Simulation summary

GGA-PBE predicts that Sr3Hg3As2P in P-6 has an E_form of -0.64 eV per atom. PET-MAD-S 1.6 (machine-learned potential) gives B2 TaRu an E_form of -0.35 eV per atom. GGA-PBEsol predicts that CrP2 in P6/mmm (remark: not the ground state) has an E_form of 0.41 eV per atom. GGA-PBE predicts that AlGaO3 in R32 has an E_form of -2.36 eV per atom.